## CuInSi2O6 (space group R3, No. 146)
MACE-MPA-0 (machine-learned potential) results
incompressibility: 165 GPa

## Fe2TeS6 (space group P4_2/mnm, No. 136), at 10 GPa
PBEsol results
density of states within about 0.4 eV of the Fermi energy: 0.644 states/eV per atom
electron spin polarization in an energy window around EF: -10.96 %
maximum local spin moment: 0.992 μB